DFT results

amorphous InGaZnO4 with a low mass density of 4.75 g cm⁻³, H atom (neighbours Zn at 1.71 Å (which has 4 O), In at 1.81 Å (4 O); nearest O at 2.57 and 2.68 Å) at interstitial H (charge -1; as H on metal; nearest metals Zn at 1.7 Å, In at 1.8 Å, Zn at 2.9 Å, In at 3.2 Å and Ga at 3.3 Å) by HSE06 on r²SCAN geometries (remark: such values missed their lab check, which had only other elements; a learned potential made the glass; usually not the lowest form at this charge) => ²H quadrupole coupling constant C_Q 0.063 MHz, EFG asymmetry parameter η 0.38
amorphous In-Zn oxide (In:Zn = 1:1), O atom (bonded to 3 In and 1 Zn; 3.19 Å from the defect) at an O vacancy (charge +2; the missing O was bonded to 3 In and 1 Zn; nearest metals Zn at 2.1 Å, In at 2.4 Å, In at 2.6 Å, In at 2.7 Å and Zn at 2.8 Å) by LAK on r²SCAN geometries (remark: such values missed their lab check; a learned potential made the glass) => ¹⁷O quadrupole coupling constant (C_Q) -2.51 MHz
bare W(110) against amorphous Si3N4 having 4.3 NH2 and 4.3 NH sites per nm², initial uptake of tetrakis(dimethylamido)hafnium after the inhibitor butyl(dimethylamino)dimethylsilane (100 Pa; a layer with a one-molecule gap in each cell wherever it stays), under 10 Pa of precursor by transition-state theory on optB88-vdW//r²SCAN+rVV10 (no better than guessing on published processes) (remark: r2SCAN+rVV10 missed its lab check on sticking probabilities; first steps on ideal surfaces, not a film's selectivity; one patch of a glass that a learned potential made; the limits are for a further step that takes 1 s or no time; the slab has a lower form; this approach missed its lab check on selectivity; uptake on W(110) is rough) => log10 uptake-rate ratio, W(110) over Si3N4, at 250 °C (lower bound) -6.4, log10 uptake-rate ratio, W(110) over Si3N4, at 350 °C (lower bound) -5.5, log10(uptake rate on W(110) / uptake rate on Si3N4) at 250 °C, upper limit -3.5, log10(uptake rate on W(110) / uptake rate on Si3N4) at 350 °C, upper limit -2.9
amorphous Al2O3 with 7.2 OH per nm², surface O atom (bonded to H and 2 Al; donating an H bond to O; 2.5 Å below the adsorbate-free surface's top heavy atom) beside intact adsorbed GaMe3, coverage 0.90 per nm² by HSE06 ΔSCF on r²SCAN+rVV10 geometries (remark: its lab check passed, but had no case like this; one small patch, and a learned potential made the glass; the surface is metastable, as it has a lower form; a bond of the surface opens) => O 1s core ionization energy (relative to the vacuum level of the surface with no adsorbate, calibrated using one experimental peak) 537.92 eV, XPS chemical shift of O 1s from the substrate component 1.93 eV
orthorhombic Pca2₁ Hf0.5Zr0.5O2, film orientation (011), +3% biaxial strain, Hf16Zr16O64 simulation cell, one quasi-random structure by HSE06 on r²SCAN+rVV10 geometries (remark: not checked against measurements) => calculated bandgap energy 5.68 eV
clean (110)-oriented RuAl surface, B atom (bonded to 3 F, and to 2 Ru of the surface) of intact adsorbed BF3, coverage 1.00 × 10¹⁴ cm⁻² by RPBE ΔSCF on r²SCAN+rVV10 geometries (remark: not checked against measurements) => B 1s binding energy shift relative to B bonded to 3 F in gas-phase BF3, with the work function of the adsorbate-free surface added -5.22 eV
freestanding anatase (I41/amd) TiO2 (101) slab with 4 cation layers, without adsorbed species by r²SCAN+rVV10 (remark: this method missed its lab check) => interlayer relaxation between cation layers 1 and 2 relative to the bulk (numbered from the surface, averaged over both faces) 0.0 %, interlayer relaxation between cation layers 2 and 3 relative to the bulk (numbered from the surface, averaged over both faces) -0.6 %
monoclinic hafnium oxide, N(i)-N(i) complex, most favourable atomic arrangement for each defect charge by HSE06 (remark: not checked against measurements) => lowest eigenvalue of the elastic dipole tensor in charge state +2, with the Fermi level at the VBM (positive for lattice expansion) 11.6 eV, intermediate principal component of the defect elastic dipole in charge state +2, Fermi energy at the valence-band maximum, positive for a defect that expands the host 21.2 eV, maximum principal elastic dipole, charge +2, E_F − E_VBM = 0 (positive for expansion) 27.6 eV
Ni (nickel) in Fm-3m, one helium atom captured by a single vacancy, FM by RPBE (remark: not checked against measurements) => base-10 logarithm of the number of vacancies per host atom needed to bind half of the helium atoms at 100 °C -36.4, base-10 logarithm of the number of vacancies per host atom needed to bind half of the helium atoms at 400 °C -20.0, base-10 logarithm of the number of vacancies per host atom needed to bind half of the helium atoms at 800 °C -12.4
SiO2/Si(111) stack, Si dangling bond (backed by three O) (charge +1; 4.5 Å into the amorphous SiO2 from the interface; nearest its centre are Si at 0.0 Å, O at 1.6 Å and O at 1.6 Å) in a stack by PBEsol on HSE06 geometries (remark: atoms' shifts narrowly missed their lab check; one small model of the interface) => change in initial-state Si 2p binding energy caused by the defect at one atom 0.0 Å from its centre 3.03 eV, initial-state contribution to the defect-induced O 1s binding-energy shift ΔE_B, averaged over 2 atoms 1.6 Å from the defect center (algebraically lower of 2 distinct shifts at that distance) 2.33 eV, defect-induced initial-state O 1s binding-energy shift for one atom 1.6 Å from the defect center (higher-valued of 2 site types at that distance) 2.44 eV, change in initial-state Si 2p binding energy caused by the defect at one atom 2.8 Å from its centre 1.31 eV, defect-induced initial-state Si 2p binding-energy shift for one atom 3.0 Å from the defect center (lower-valued of 2 site types at that distance) 1.11 eV, defect-induced initial-state Si 2p binding-energy shift for one atom 3.0 Å from the defect center (higher-valued of 2 site types at that distance) 1.24 eV
ZrN (zirconium nitride) in Fm-3m, Mn(N) by RPBE on r²SCAN geometries (remark: not checked against measurements) => Mn impurity formation energy, referenced to bulk Mn and N2 6.52 eV
gas-phase dissociative electron attachment e⁻ + IrCp(CO)(SMe2) → Ir(CO)(SMe2)⁻ + Cp by PBE0-D3(BJ)//ωB97X-D3(BJ) (remark: not checked against measurements) => minimum energy thermochemically required for the reaction at 0 K 2.80 eV
bixbyite indium oxide, Zn(In)-C(O) complex, defect charge +3, C1 point symmetry by HSE06 at r²SCAN's lattice => mean C–O distance (defect C to 2 O neighbours) 1.278 angstrom
CoCp(CO)2 adsorbed on Si0.5Ge0.5(100)-(2×1), with one H on each dimer atom, 0.82 intact molecules per nm² by r²SCAN+rVV10 (remark: not checked against measurements; one random arrangement of the alloy) => adsorption energy (negative if bound) -0.44 eV
pair of neutral Al and Ca atoms in vacuum, classical trajectories on the repulsive branch of the lowest potential curve found, at the stated c.m. energy by scalar-relativistic MP2 (remark: not checked against measurements) => MTCS at 100 eV 3.38 Å², MTCS at 300 eV 1.75 Å², MTCS at 1000 eV 0.756 Å²
the gas-phase dissociative electron attachment e⁻ + SiCl(OEt) → Si(OEt) + Cl⁻ by ωB97M-V//ωB97X-D3(BJ) (remark: not checked against measurements) => minimum energy thermochemically required for the reaction at 0 K 1.17 eV
wurtzite gallium nitride, H(i)-Si(Ga) complex, charge 0, atom: Si with 1 H at 1.59 Å and 4 N at 1.82 to 1.93 Å, part of the defect by r²SCAN ΔSCF (remark: such values missed their lab check; the frozen core may make Si's shifts 10 to 20% too large) => Si 2p binding energy minus that of silicon substituting for gallium in charge state +1 -0.78 eV, initial-state contribution to the Si 2p core-level shift relative to substitutional Si on the Ga site in charge state +1 -0.62 eV, final-state component of the Si 2p CLS (vs. Si_Ga with q = +1) -0.16 eV
amorphous In-Ga-Zn oxide (In:Ga:Zn = 1:3:2), O atom (bonded to 2 Ga and 1 Zn at 1.83 to 1.89 Å), defect-free, quenched sample 4 by r²SCAN with semicore states (remark: such values missed their lab check; a learned potential made the glass) => ¹⁷O quadrupole coupling constant (C_Q) 5.23 MHz
clean (100)-oriented TiN surface, O atom (bonded to C; 5.3 Å above the adsorbate-free surface's top heavy atom) of intact adsorbed Mo(CO)6, coverage 0.86 × 10¹⁴ cm⁻² by r²SCAN on r²SCAN+rVV10 geometries (remark: a charge-transfer final state, so the main line may lie higher) => final-state Bader charge of O, including the core-hole charge -0.74 e, core-hole-induced increase in the adsorbate's Bader electron count (overestimates CT) 0.96
the gas-phase dissociative ionization e⁻ + Si(CH2Ph)Cl3 → SiCl3⁺ + CH2Ph + 2 e⁻ by B2GP-PLYP-D3(BJ)//ωB97X-D3(BJ) (remark: not checked against measurements; spin-contaminated) => minimum energy thermochemically required for the reaction at 0 K 11.42 eV
bond-breaking attack of aqueous HF2⁻ on the Si–Cl bond of a Si(OSiH3)(OH)2-Cl cluster modeling a residual Cl impurity in SiO2, with 3 extra explicit water molecules and 1 M etchant, via an associative route by ωB97M-V/SMD//B3LYP-D4 (remark: this method missed its lab check) => ΔG‡(25 °C, largest rise from reactants or any earlier minimum) 25.5 kJ/mol, log10 of the Eyring rate constant per bond (s⁻¹) at 25 °C and 1 M etchant 8.3, common logarithm of the per-bond second-order rate constant k_2 in L mol⁻¹ s⁻¹ (Eyring theory, 25 °C, infinite dilution) 8.3
Mo-site Y in free-standing 2H-MoTe2 single layer by r²SCAN+rVV10 (remark: a lower bound, as the guest's own compounds aren't counted; not checked against measurements) => E^f[D^0] at the Mo-rich limit, with hcp Y as the Y reservoir -0.78 eV, E^f[D^0] at the Te-rich limit, with hcp Y as the Y reservoir -1.44 eV
layer of adsorbed CH3 on Si-terminated hexagonal MoSi2(10-11), cell cross-section 1.07 nm^2 by rev-vdW-DF2 (remark: the surface itself rearranges; at best metastable in rev-vdW-DF2) => work function at an adsorbate density of 12.2 nm⁻² 3.69 eV, average Bader charge per adsorbate at a coverage of 12.2 nm⁻² -0.66 e
3C-SiC in F-43m, Mo on Si's site, neutral, 2 unpaired electrons, 1e20 defects/cm³ by PBEsol (partly with r²SCAN force constants) + T-matrix and Boltzmann transport (remark: the same calculation in r2SCAN missed its lab check; leaves out scattering by the defect's spin or reorientation; from a small supercell, whose images affect the defect strongly) => average phonon-defect relaxation rate 1/τ at 2 THz, mass mismatch only 0.55 ns⁻¹, average phonon-defect relaxation rate 1/τ at 3 THz, mass mismatch only 4.1 ns⁻¹, average phonon-defect relaxation rate 1/τ at 4 THz, mass mismatch only 25 ns⁻¹, average phonon-defect relaxation rate 1/τ at 6 THz, mass mismatch only 290 ns⁻¹, average phonon-defect relaxation rate 1/τ at 8 THz, mass mismatch only 82 ns⁻¹, average phonon-defect relaxation rate 1/τ at 12 THz, mass mismatch only 58 ns⁻¹
gas-phase reaction e + PCl2(NCO) → NCO⁺ + PCl2 + 2e by PBE0-D3(BJ)//ωB97X-D3(BJ) (remark: not checked against measurements) => minimum energy thermochemically required for the reaction at 0 K 15.25 eV
Mo((CH3)3CN)(ads) on Mo(110) by RPBE//rev-vdW-DF2 (remark: the same calculation in rev-vdW-DF2 missed its lab check; a bond is so stretched that an adsorbate may be little more than its pieces; a ligand is bound by another atom than usual) => ΔE_form (ref. Mo(s), CH4(g), NH3(g), H2(g)) 3.74 eV
phenol adsorbed on bare Ru(0001), 0.99 intact molecules per nm² by r²SCAN+rVV10 => adsorbate net charge from Bader analysis -0.35 e, ΔWF on adsorption -1.18 eV
reaction Ir(cod)(Cp)* + O* → Ir(cod)* + cyclo[CH(O)CHCHCHCH]* on Ir(211), cod: 1,5-cyclooctadiene by rev-vdW-DF2 (remark: this method missed its lab check; the path may rise further; a much lower path may exist; only an estimate, as no saddle converged) => ΔE‡ from the separately adsorbed reactants 1.62 eV
Si3H8 adsorbed on Co/Si-terminated CoSi(100) by rev-vdW-DF2 (remark: this method missed its lab check; an adsorbate has partly split; some starts fell apart, so it may be short-lived) => adsorption energy E_ads (negative = bound) -3.47 eV, E_form using SiH4 gas and H2 gas as references -3.31 eV
β-silicon nitride, O(i)-C(N) complex, charge +2, C1 symmetry, local vibrational mode: the 2nd highest of 2, in a phonon gap by r2SCAN (remark: its lab check passed, but had no case like this; may lie within the host's longitudinal optical band) => harmonic vibrational frequency shift on substituting ¹³C for the defect's ¹²C -1.1 1/cm, harmonic ¹⁶O → ¹⁸O isotope shift for the defect O atom -6.7 1/cm
gas-phase reaction BMe2(iBu) → BMe2 + iBu by a collision-limit estimate on CCSD(T)//PBE0-D3(BJ) (remark: not checked against measurements) => upper limit of log10 k∞ (k∞ in s⁻¹) at 200 °C -26.1, upper limit of log10 k∞ (k∞ in s⁻¹) at 300 °C -18.0, upper limit of log10 k∞ (k∞ in s⁻¹) at 400 °C -12.3
TiO2 in the rutile structure with Al on 1 of the Ti sites and H on 1 of the interstitial sites in 8 formula units, lowest-energy config. found, fully strained (101) epi film on IrO2, SG P1, ideal rutile a, b, c axes by PBEsol (remark: not checked against measurements; for one orientation of the dopants; undoped rutile TiO2 comes out much too soft; includes local shifts around the defects) => average Ti polar off-centering along a 0.005 angstrom, mean polar displacement Δ_Ti along b 0.030 angstrom, polar displacement parallel to c averaged over titanium sites 0.050 angstrom